formula  symmetry  functional  remark  energy of mixing from ScSi and ScGe in the Cmcm structure [meV/atom]
ordered ScSi₀.₅Ge₀.₅  Pm  WC  doubtful: it includes the strain energy of another functional's geometry  9.121